Calculated properties

Calculations on GeNi12Si3 (P4/mmm) with r²SCAN yield a width of the photon-energy range with hyperbolic dispersion of 0.00 eV and an average interband ε₂ between 800 and 2500 nm of 55.
Calculations on AlLa3Se6 (Cmc21) with r²SCAN+rVV10 yield a bulk modulus K of 54 GPa.
With r²SCAN, we obtain for IrMgSrZn (R3m) (remark: metallic, and in good metals electrons carry most of the heat) a Pugh's ratio B/G of 2.50, a longitudinal wave speed cL of 3.66 km s⁻¹, a transverse elastic wave velocity vt of 1.87 km s⁻¹, an average sound velocity of 2.10 km s⁻¹, a TD of 218 K and a minimum phonon thermal conductivity of 0.50 W m⁻¹ K⁻¹.
With r²SCAN, we obtain for BaV2O5(SeO3) (Pnma) a hole mass along the a-axis of 6.3 m_0, a hole effective mass along b of 9.3 m_0 and a hole mass parallel to the c-axis of 29 m_0.
Calculations on Al4GeIr (I41/amd) with r²SCAN yield a ΔEf of -0.5 eV per atom.
With HSE, we obtain for LaBi (Fm-3m) a theoretical VBM–CBM gap of 0.0 eV. Experiment gives it a band gap of 0 eV (NaCl type, a metal, no gap).
With r²SCAN, we obtain for LiNbO3 (R3m) a theoretical Eg (direct) of 4.22 eV. Experimentally, LiNbO3 (R3c) has a smallest direct gap of 3.8 eV (single crystal, optical absorption).
With r²SCAN+rVV10, we obtain for C22H30Cl4N8Pd (P-1) a theoretical VBM–CBM gap of 2.3 eV.
With r²SCAN shifted to the HSE06 gap, we obtain for AgGeLiO3 (Pnma) a refractive index n (λ → ∞) of 2.07, an electronic contribution to the dielectric constant of 4.27, a refractive index at a wavelength of 589 nm of 2.13, a birefringence Δn at long wavelengths of 0.100, a birefringence at 589 nm of 0.116 and a direct absorption onset at α = 1 μm⁻¹ of 3.61 eV.
Calculations on Cl12CoSc7 (R-3) with r²SCAN+SOC yield a r2SCAN band gap with spin-orbit coupling of 0.23 eV.
With r²SCAN+SOC, we obtain for Lu3O24Y13 (P1) a r2SCAN band gap with spin-orbit coupling of 4.29 eV.
Calculations on Br8CsH2Sb (P-1) with r²SCAN+rVV10 yield a n(Cs 5p) per atom summed over filled states of 6.0, a centre of gravity of the occupied Cs 5p states with respect to the top of the valence band of -6.79 eV, a n(Sb 5s) per atom summed over filled states of 1.4, a centre of gravity of the occupied Sb 5s states with respect to the top of the valence band of -9.88 eV, a n(Sb 5p) per atom summed over filled states of 2.4 and a n(H 1s) per atom summed over filled states of 0.6.